First-principles data

Task: estimate the harmonic transition-state theory on r2SCAN+rVV10//rev-vdW-DF2 result for the reaction Ni(PF3)4* → Ni(PF3)3* + PF3* on Al/Ni-terminated NiAl(110) precovered with 4.9 Al(CH3) per nm² (cell cross-section 1.64 nm^2) (remark: the same calculation in rev-vdW-DF2 missed its lab check on clean surfaces' barriers; only an estimate, as no saddle converged).
Answer: log10 of the forward rate constant in s⁻¹ (200 °C) 5.1, log10 of the forward rate constant in s⁻¹ (300 °C) 6.3, log10 of the forward rate constant in s⁻¹ (400 °C) 7.2 and log10 of the backward rate constant in s⁻¹ (300 °C, per site at unit coverages) -4.0

Task: estimate the ωB97X-D3(BJ) result for gaseous MoClBr⁺ (quartet, cation of: bromochloromolybdenum).
Answer: harmonic wavenumber (mode 1 of 3 in ascending order) 74 cm-1, harmonic wavenumber (mode 2 of 3 in ascending order) 350 cm-1 and harmonic wavenumber (mode 3 of 3 in ascending order) 494 cm-1

Q: What does HSE06-D3(BJ)//r2SCAN+rVV10 give for the etch step *In + *OH + HBr(g) → *In-Br + H2O(g) (HBr turning OH into H2O, with its Br going to In) on amorphous InGaZnO4 with 6.9 OH per nm² (1.16 nm² cell) (remark: not checked against measurements; no saddle was found; one patch of a glass that a learned potential made; the barrier from the intact adsorbed state is unknown; the surface is metastable, as it has a lower form)?
A: The overall barrier (largest rise from any state to a later one, desorption included) is 0.36 eV.

Task: estimate the r2SCAN with HSE06 band edges result for S on O's site in bixbyite In2O3 (space group Ia-3) (remark: a further charge may be stable).
Answer: highest stable charge 6 e and lowest stable charge 0.00 e

Q: What does RPBE//rev-vdW-DF2 give for CH3C(C)CH* dissociation to CH3CC* + CH* on TaSi2(10-12)-Si (remark: not checked against measurements)?
A: The reaction energy (each species adsorbed separately) is 0.35 eV.

Q: What does PBEsol on HSE06 geometries give for the mean line of the regular Si atoms inside the 4H-SiC in a stack of Al2O3/4H-SiC(0001) stack (remark: one small model of the interface; the frozen core made Si's shifts 12% too large in test molecules)?
A: The standard deviation over atoms of the initial-state Si 2p shift is 0.06 eV.

Q: What does transition-state theory with Eckart tunneling on PBE0-D3(BJ)//ωB97X-D3(BJ) give for the gas-phase reaction In(CH3)3 + HI → In(CH3)2I + CH4 (remark: the same calculation in ωB97M-V missed its lab check on rates)?
A: The log10 of the rate constant in cm³ molecule⁻¹ s⁻¹ (100 °C, high-pressure limit) is -13.7, the log10 of the rate constant in cm³ molecule⁻¹ s⁻¹ (200 °C, high-pressure limit) is -13.7, the log10 of the rate constant in cm³ molecule⁻¹ s⁻¹ (300 °C, high-pressure limit) is -13.6 and the log10 of the rate constant in cm³ molecule⁻¹ s⁻¹ (400 °C, high-pressure limit) is -13.6.

Q: What does RPBE give for hexagonal Zr4Al3 intermetallic (space group P6/mmm) (remark: not checked against measurements)?
A: The product ρλ of resistivity and mean free path (constant mean free path, along a) is 21.9 ×10⁻¹⁶ Ω m², the product ρλ of resistivity and mean free path (constant mean free path, along c) is 12.0 ×10⁻¹⁶ Ω m² and the product ρλ of resistivity and mean free path (constant mean free path, averaged over directions) is 17.2 ×10⁻¹⁶ Ω m².

Task: estimate the ωB97X-D3(BJ) result for the gas-phase reaction Al(CH3)3 + Si(OH)(OSiH3)3 → Al(OSi(OSiH3)3)(CH3)2 + CH4 (second reactant: a molecular model of a lone silanol; surface modeled: silica) (remark: the new group bends back onto the metal, which a surface may not allow).
Answer: Al-O distance (new bond in the first product) 1.73 Å, Al-O Mayer bond order (new bond in the first product) 1.01 and Hirshfeld charge on the Al in the first product 0.56 e

Task: estimate the harmonic transition-state theory on RPBE//rev-vdW-DF2 result for the elementary step CH3Cl* → CH3* + Cl* at the Al/Ir-terminated (110) surface of IrAl.
Answer: log10 of the backward rate constant in s⁻¹ (300 °C, per site at unit coverages) -1.8 and log10 of the reaction probability per collision from the gas (300 °C) -10.4

Task: estimate the PBEsol + Boltzmann transport with a constant mean free path result for tetragonal lanthanum carbide (space group I4/mmm) (structure optimized with r2SCAN) (remark: not checked against measurements).
Answer: transverse orbital magnetoresistance Δρ/ρ (averaged over three axes, with field times mean free path at 100 T nm) 0.88 %, transverse orbital magnetoresistance Δρ/ρ (averaged over three axes, with field times mean free path at 1000 T nm) 15 %, longitudinal orbital magnetoresistance Δρ/ρ (averaged over three axes, with field times mean free path at 100 T nm) 0.15 % and longitudinal orbital magnetoresistance Δρ/ρ (averaged over three axes, with field times mean free path at 1000 T nm) 3.1 %

Task: estimate the DFT-PBEsol result for rhombohedral La3Ir2 intermetallic (space group R-3) (structure optimized with r2SCAN) (remark: the structure isn't fully relaxed).
Answer: mean Fermi velocity 2.69 ×10⁵ m/s